According to DFT-r2SCAN, Zn₂CaSrCl₈ (I-4, tetragonal) has a lattice constant a of 6.425 Å, a lattice constant c of 14.18 Å, a density of 3.075 g/cm³, a mean distance to the nearest neighbour of 2.390 Å, a shortest distance from Ca to its first shell of neighbours of 2.855 Å and a longest distance from Ca to its first shell of neighbours of 2.985 Å.

At the DFT-r2SCAN level, Co₂MnMg (P4/mmm, tetragonal) (-2.25% biaxial strain in (001), no Poisson relaxation) shows a lowest optical phonon at the zone centre (negative if imaginary) of 204.7 cm⁻¹.

At the MACE-MPA-0 (machine-learned potential) level, RuTi₂Zr₂ (R-3m, rhombohedral) shows an elastic constant C44 of 47.60 GPa, a Poisson's ratio (Hill average) of 0.362, a longitudinal speed of sound in a polycrystal of 5.151 km/s, a transverse speed of sound in a polycrystal of 2.398 km/s and an elastic Debye temperature of 304.9 K.

At the DFT-HSE06 level, Ag₂SiS₃ (Cmc2₁, orthorhombic) shows a calculated band gap of 2.4 eV.

According to PET-OMAD-S (machine-learned potential), B₄CO₄ (I-4, tetragonal) has a bulk modulus of 246 GPa.

At the DFT-HSE06 level, Sc₄S₃O₅ (Cm, monoclinic) shows a calculated band gap of 2.7 eV.

According to DFT-HSE06, IrCo₅ (C2/m, monoclinic) has a calculated band gap of 0.0 eV.

At the DFT (LDA) level, ZrCo2Sb2 (I4/mmm) shows a magnetic moment of 0.2 μB/atom.

According to AM05, Nb₂CN (P3m1, trigonal) has a density of states within about 0.2 eV of the Fermi level of 0.693 states/eV per atom.

At the WC level, CoAuNa₂O₄ (Cm, monoclinic) shows a magnetic moment of 0.0 μB/atom.

According to optB88-vdW, HfIn2Tl (I-4m2) has a formation energy of 0.1 eV/atom.

According to DFT (LDA), ZnGaAsS (R3m) (on the lattice of CdGaAsS) has a calculated smallest direct gap of 0.242 eV.

According to AM05, La2Ti2O7 (C2/m) (remark: doubtful) has a hole mass (harmonic mean over directions) of 1.528 m_e.

According to DFT-HSE06, GaBa₂ (I4/mmm, tetragonal) has a calculated band gap of 0.0 eV.

At the PET-OMAD-S (machine-learned potential) level, SrBaNa₂Sb₂ (P-4m2, tetragonal) (remark: without LO-TO splitting) shows a highest zone-center phonon of 150 cm-1.

At the DFT-HSE06 level, PdRaF₆ (R-3m, rhombohedral) shows a calculated smallest direct gap of 4.373 eV.